| Compound | Space group | measured | Functional | Remark | Result |
|---|---|---|---|---|---|
| trigonal CaNb2O6 | P-3 | - | DFT (r2SCAN) | - | theoretical min. direct gap 4.30 eV |
| tetragonal CrF6LiNi | P42nm | - | r2SCAN+U | - | theoretical min. direct gap 3.81 eV |
| triclinic Ba7C6CaN20O15Si12Sr | P1 | - | PBE0 | - | theoretical min. direct gap 5.68 eV; theoretical band gap in the presence of spin-orbit coupling 5.60 eV; ρ 3.53 g/cm3; signed distance to the hull of all other phases (positive above) 26 meV/atom |
| orthorhombic N2OSi2 | Aea2 | - | hybrid DFT (HSE06) | - | theoretical min. direct gap 6.93 eV |
| GdAlNb2O6 | Ima2 | - | hybrid DFT (HSE06) | - | theoretical min. direct gap 2.23 eV; theoretical band gap in the presence of spin-orbit coupling 2.21 eV |
| orthorhombic BaGeRb2Te4 | P212121 | - | hybrid DFT (HSE06) | - | theoretical min. direct gap 1.87 eV |
| rhombohedral Bi6O12U | R-3 | - | hybrid DFT (HSE06) | - | theoretical min. direct gap 3.33 eV; theoretical band gap in the presence of spin-orbit coupling 3.02 eV |
| rhombohedral InLiSSe | R3m | - | hybrid DFT (HSE06) | - | theoretical min. direct gap 2.26 eV |
| orthorhombic Ba3GeO4 | Pmn21 | - | hybrid DFT (HSE06) | - | theoretical min. direct gap 3.79 eV; theoretical band gap in the presence of spin-orbit coupling 3.54 eV |
| wurtzite-derived BeCN2 | - | - | hybrid DFT (HSE06) | - | theoretical min. direct gap 7.18 eV; ρ 3.36 g/cm3; signed distance to the hull of all other phases (positive above) 94 meV/atom |
| rhombohedral MgMo2N6W | R3m | - | r2SCANh | - | theoretical min. direct gap 1.99 eV; ρ 8.51 g/cm3; signed distance to the hull of all other phases (positive above) 31 meV/atom |
| hexagonal CsO2Tb | P63/mmc | - | hybrid DFT (HSE06) | 4f levels left out | theoretical min. direct gap 4.44 eV |
| Bi2Ga2Al2O9 | Pbam | - | HSEsol | - | theoretical min. direct gap 4.02 eV; ρ 6.91 g/cm3; signed distance to the hull of all other phases (positive above) -9 meV/atom |
| Ra2PbTiO6 | P63/mmc | - | hybrid DFT (HSE06) | - | theoretical min. direct gap 1.87 eV |
| cubic Mg8Te9Tl2 | Pm-3m | - | hybrid DFT (HSE06) | - | theoretical min. direct gap 2.84 eV |
| triclinic Al2CaMg3Na2S8 | P1 | - | DFT (r2SCAN) | - | theoretical min. direct gap 4.16 eV |
| CoIrSe3 | P21/c | - | hybrid DFT (HSE06) | - | theoretical min. direct gap 0.69 eV |
| monoclinic BaS8 | C2 | - | hybrid DFT (HSE06) | - | theoretical min. direct gap 2.74 eV; theoretical band gap in the presence of spin-orbit coupling 2.43 eV |
| MgGa2GeN4 | Pmn21 | - | hybrid DFT (HSE06) | - | theoretical min. direct gap 3.63 eV; theoretical band gap in the presence of spin-orbit coupling 3.63 eV |
| orthorhombic O4RhSb | Cmmm | - | hybrid DFT (HSE06) | - | theoretical min. direct gap 1.03 eV |
| hexagonal O2W | P63/mmc | - | hybrid DFT (HSE06) | - | theoretical min. direct gap 2.37 eV |
| WO3 | P-3 | WO3 (P21/c): smallest direct gap = 3.5 eV (direct optical gap, photoelectrochemical), density = 7.16 g/cm³ | hybrid DFT (HSE06) | - | theoretical min. direct gap 3.91 eV; ρ 6.76 g/cm3; signed distance to the hull of all other phases (positive above) 8 meV/atom |
| orthorhombic O11Ti4W | Pmm2 | - | hybrid DFT (HSE06) | - | theoretical min. direct gap 0.88 eV; ρ 4.74 g/cm3; signed distance to the hull of all other phases (positive above) 64 meV/atom |
| rhombohedral AlCoO3 | R3c | - | hybrid DFT (HSE06) | - | theoretical min. direct gap 3.89 eV |